Calculations on the dissociation of adsorbed CH3CH(CH3)C(CH3)CH3 into adsorbed CH3C(CH3)C(CH3)CH3 and H on Ru(10-11) with rev-vdW-DF2 (remark: not checked against measurements) yield an energy change of the surface reaction, each species adsorbed on its own of -0.64 eV.